WC run on cubic C3GeTa4 (space group P-43m) (remark: doubtful: it includes the strain energy of another functional's geometry) finished: formation energy = 0.11 eV per atom
PET-OMat-S (machine-learned potential) run on TaNb3C2N2 (space group Cm) finished: formation energy = -0.71 eV per atom
LDA run on trigonal Hf2S6Zr (space group P-3m1) finished: formation energy = -1.82 eV per atom
PBE+D3(BJ) run on hexagonal CaH2InN (space group P-6m2) finished: formation energy = 0.10 eV per atom
r2SCAN run on cubic Lu3Te4Zr (space group Pm-3m) finished: formation energy = -1.08 eV per atom
PBE+D3 run on rhombohedral Hg6PbSe7 (space group R3m) finished: formation energy = -0.29 eV per atom
r2SCAN run on Ti2SeS (space group Imm2) finished: formation energy = -1.44 eV per atom
r2SCAN run on orthorhombic AlTa (space group Cmmm) finished: formation energy = -0.25 eV per atom [lab value: AlTa (phase not stated): formation enthalpy -19.2 kcal/mol, or -0.416 eV/atom (298 K)]
PET-OMAD-S (machine-learned potential) run on orthorhombic As2In2ScTa (space group F222) finished: formation energy = -0.25 eV per atom
PBE run on orthorhombic ordered K0.75Rb0.25F (space group Cmmm) finished: formation energy = -2.69 eV per atom
TPSS run on orthorhombic CdNb (space group Pmma) (remark: doubtful: it includes the strain energy of another functional's geometry) finished: formation energy = 0.20 eV per atom
PET-MAD-S 1.6 (machine-learned potential) run on monoclinic PtSe2Zn (space group C2/m) finished: formation energy = -0.40 eV per atom
SevenNet-0+D3(BJ) (machine-learned potential) run on hexagonal CrMoS4 (space group P-6m2) finished: formation energy = -0.88 eV per atom
PBE run on orthorhombic Co3NiSi8 (space group Cmmm) finished: formation energy = -0.44 eV per atom
RPBE run on Co4HfTaSi4 (space group Cmmm) finished: formation energy = -0.57 eV per atom
PBE run on tetragonal Ba2O6PbZr (space group P4/mmm) finished: formation energy = -2.49 eV per atom
PBE run on tetragonal N4NbTi3 (space group P4/mmm) finished: formation energy = -1.55 eV per atom
revPBE run on orthorhombic BiKS2 (space group Imma) finished: formation energy = -0.75 eV per atom
PBE run on HfTa3Si2Ge2 (space group Pm) finished: formation energy = -0.32 eV per atom
PBE run on rhombohedral InO3Sc (space group R3m) finished: formation energy = -2.02 eV per atom
r2SCAN run on cubic GaPt7 (space group Fm-3m) (remark: doubtful: it includes the strain energy of another functional's geometry) finished: formation energy = -0.22 eV per atom
rSCAN run on MoReTe4 (space group P-6m2) (remark: doubtful: it includes the strain energy of another functional's geometry) finished: formation energy = -0.06 eV per atom
optB88-vdW run on tetragonal O2PbSeTi (space group P4/mmm) (remark: doubtful: it includes the strain energy of another functional's geometry) finished: formation energy = -1.82 eV per atom
PBEsol run on orthorhombic GaNi2 (space group Cmmm) finished: formation energy = -0.16 eV per atom